Simulation summary

With r²SCAN, we obtain for NiP (No. 225) a r2SCAN full-QHA average linear CTE at room temperature of 6.2 ppm/K, an absolute ratio of negative- to positive-Grüneisen mode contributions to thermal expansion at room temperature, calculated with r²SCAN of 24 % and a high-temperature α_V·B_T (r2SCAN estimate) of 1.21 MPa/K.